Q: What does r²SCAN give for NiAsP (P2_13)?
A: The imaginary part of the dielectric constant due to interband transitions at 0.5 eV is 7.2, the imaginary part of the dielectric constant due to interband transitions at 0.75 eV is 12, the imaginary part of the dielectric constant due to interband transitions at 1 eV is 20, the imaginary part of the dielectric constant due to interband transitions at 1.25 eV is 22, the imaginary part of the dielectric constant due to interband transitions at 1.5 eV is 32 and the imaginary part of the dielectric constant due to interband transitions at 2 eV is 34.

Q: What does r²SCAN give for SrPt4Ga2 (P4_2/mnm)?
A: The imaginary part of the dielectric constant due to interband transitions at 0.5 eV is 32, the imaginary part of the dielectric constant due to interband transitions at 0.75 eV is 21, the imaginary part of the dielectric constant due to interband transitions at 1 eV is 21, the imaginary part of the dielectric constant due to interband transitions at 1.25 eV is 21, the imaginary part of the dielectric constant due to interband transitions at 1.5 eV is 18 and the imaginary part of the dielectric constant due to interband transitions at 2 eV is 21.

Task: estimate the r²SCAN result for Sc3Ga4Ge2 (P-62m).
Answer: imaginary part of the dielectric constant due to interband transitions at 3 eV 23 and imaginary part of the dielectric constant due to interband transitions at 5 eV 7.9

Task: estimate the r²SCAN result for TaRh2Pt6 (P4_2/mnm).
Answer: imaginary part of the dielectric constant due to interband transitions at 0.5 eV 112, imaginary part of the dielectric constant due to interband transitions at 0.75 eV 73, imaginary part of the dielectric constant due to interband transitions at 1 eV 56, imaginary part of the dielectric constant due to interband transitions at 1.25 eV 41, imaginary part of the dielectric constant due to interband transitions at 1.5 eV 36 and imaginary part of the dielectric constant due to interband transitions at 2 eV 26

Q: What does r²SCAN give for Cu2Au8Zn3 (Cmmm)?
A: The imaginary part of the dielectric constant due to interband transitions at 3 eV is 5.7 and the imaginary part of the dielectric constant due to interband transitions at 5 eV is 4.2.

Task: estimate the r²SCAN result for Ti5O (C2/c).
Answer: imaginary part of the dielectric constant due to interband transitions at 3 eV 16 and imaginary part of the dielectric constant due to interband transitions at 5 eV 6.2

Q: What does r²SCAN give for RhPtAg (P4/nmm)?
A: The imaginary part of the dielectric constant due to interband transitions at 3 eV is 14 and the imaginary part of the dielectric constant due to interband transitions at 5 eV is 3.8.

Task: estimate the r²SCAN result for Ti3ZnB4 (Pmmm).
Answer: imaginary part of the dielectric constant due to interband transitions at 3 eV 14 and imaginary part of the dielectric constant due to interband transitions at 5 eV 9.4

Q: What does r²SCAN give for Nb2Ni2In (P4/mbm)?
A: The imaginary part of the dielectric constant due to interband transitions at 3 eV is 18 and the imaginary part of the dielectric constant due to interband transitions at 5 eV is 9.9.

Task: estimate the r²SCAN result for Sr2Rh3PtGa4 (P-4m2).
Answer: imaginary part of the dielectric constant due to interband transitions at 3 eV 9.5 and imaginary part of the dielectric constant due to interband transitions at 5 eV 3.6

Task: estimate the r²SCAN result for Ni6CuGa5 (Cmmm).
Answer: imaginary part of the dielectric constant due to interband transitions at 0.5 eV 25, imaginary part of the dielectric constant due to interband transitions at 0.75 eV 8.3, imaginary part of the dielectric constant due to interband transitions at 1 eV 6.4, imaginary part of the dielectric constant due to interband transitions at 1.25 eV 8.5, imaginary part of the dielectric constant due to interband transitions at 1.5 eV 9.2 and imaginary part of the dielectric constant due to interband transitions at 2 eV 10

Task: estimate the r²SCAN result for V4W5Mo2 (C2/m).
Answer: imaginary part of the dielectric constant due to interband transitions at 0.5 eV 80, imaginary part of the dielectric constant due to interband transitions at 0.75 eV 46, imaginary part of the dielectric constant due to interband transitions at 1 eV 38, imaginary part of the dielectric constant due to interband transitions at 1.25 eV 36, imaginary part of the dielectric constant due to interband transitions at 1.5 eV 31 and imaginary part of the dielectric constant due to interband transitions at 2 eV 24

Task: estimate the r²SCAN result for La8AuAl2 (C2/m).
Answer: imaginary part of the dielectric constant due to interband transitions at 0.5 eV 97, imaginary part of the dielectric constant due to interband transitions at 0.75 eV 62, imaginary part of the dielectric constant due to interband transitions at 1 eV 45, imaginary part of the dielectric constant due to interband transitions at 1.25 eV 39, imaginary part of the dielectric constant due to interband transitions at 1.5 eV 35 and imaginary part of the dielectric constant due to interband transitions at 2 eV 24

Q: What does r²SCAN give for Zr2Ag3Au2 (Cmmm)?
A: The imaginary part of the dielectric constant due to interband transitions at 0.5 eV is 86, the imaginary part of the dielectric constant due to interband transitions at 0.75 eV is 59, the imaginary part of the dielectric constant due to interband transitions at 1 eV is 39, the imaginary part of the dielectric constant due to interband transitions at 1.25 eV is 30, the imaginary part of the dielectric constant due to interband transitions at 1.5 eV is 30 and the imaginary part of the dielectric constant due to interband transitions at 2 eV is 16.

Task: estimate the r²SCAN result for Gd2FeCoSi2 (P-4m2).
Answer: imaginary part of the dielectric constant due to interband transitions at 0.5 eV 39, imaginary part of the dielectric constant due to interband transitions at 0.75 eV 29, imaginary part of the dielectric constant due to interband transitions at 1 eV 25, imaginary part of the dielectric constant due to interband transitions at 1.25 eV 24, imaginary part of the dielectric constant due to interband transitions at 1.5 eV 17 and imaginary part of the dielectric constant due to interband transitions at 2 eV 13

Q: What does r2SCAN+rVV10 give for BaGaBi2 (P4/mmm)?
A: The imaginary part of the dielectric constant due to interband transitions at 0.5 eV is 58, the imaginary part of the dielectric constant due to interband transitions at 0.75 eV is 56, the imaginary part of the dielectric constant due to interband transitions at 1 eV is 33, the imaginary part of the dielectric constant due to interband transitions at 1.25 eV is 29, the imaginary part of the dielectric constant due to interband transitions at 1.5 eV is 29 and the imaginary part of the dielectric constant due to interband transitions at 2 eV is 19.

Q: What does r²SCAN give for La2IrGa2 (C2/m)?
A: The imaginary part of the dielectric constant due to interband transitions at 3 eV is 13 and the imaginary part of the dielectric constant due to interband transitions at 5 eV is 7.4.

Task: estimate the r²SCAN result for Ca3Ag2Ga4 (C2/m).
Answer: imaginary part of the dielectric constant due to interband transitions at 0.5 eV 42, imaginary part of the dielectric constant due to interband transitions at 0.75 eV 32, imaginary part of the dielectric constant due to interband transitions at 1 eV 20, imaginary part of the dielectric constant due to interband transitions at 1.25 eV 19, imaginary part of the dielectric constant due to interband transitions at 1.5 eV 34 and imaginary part of the dielectric constant due to interband transitions at 2 eV 24

Q: What does r²SCAN give for Sc4Mg3Pd (P4/mmm)?
A: The imaginary part of the dielectric constant due to interband transitions at 3 eV is 7.4 and the imaginary part of the dielectric constant due to interband transitions at 5 eV is 8.3.

Task: estimate the r2SCAN+rVV10 result for AuTe2Br (Cm).
Answer: imaginary part of the dielectric constant due to interband transitions at 3 eV 15 and imaginary part of the dielectric constant due to interband transitions at 5 eV 6.7

Q: What does r²SCAN give for Pt6ZnAl (P4/mmm)?
A: The imaginary part of the dielectric constant due to interband transitions at 0.5 eV is 22, the imaginary part of the dielectric constant due to interband transitions at 0.75 eV is 27, the imaginary part of the dielectric constant due to interband transitions at 1 eV is 30, the imaginary part of the dielectric constant due to interband transitions at 1.25 eV is 27, the imaginary part of the dielectric constant due to interband transitions at 1.5 eV is 24 and the imaginary part of the dielectric constant due to interband transitions at 2 eV is 29.

Q: What does r²SCAN give for Ni2MnGe (Cmcm)?
A: The imaginary part of the dielectric constant due to interband transitions at 3 eV is 13 and the imaginary part of the dielectric constant due to interband transitions at 5 eV is 9.2.

Q: What does r²SCAN give for La2PtCu4Ga3 (P-4m2)?
A: The imaginary part of the dielectric constant due to interband transitions at 3 eV is 7.9 and the imaginary part of the dielectric constant due to interband transitions at 5 eV is 7.0.

Task: estimate the r²SCAN result for IrPdAs (P4/nmm).
Answer: imaginary part of the dielectric constant due to interband transitions at 0.5 eV 7.3, imaginary part of the dielectric constant due to interband transitions at 0.75 eV 14, imaginary part of the dielectric constant due to interband transitions at 1 eV 16, imaginary part of the dielectric constant due to interband transitions at 1.25 eV 19, imaginary part of the dielectric constant due to interband transitions at 1.5 eV 25 and imaginary part of the dielectric constant due to interband transitions at 2 eV 31